First-principles data

Calculations on monoclinic tungsten dioxide with r²SCAN yield a lattice angle β of 120.77 deg.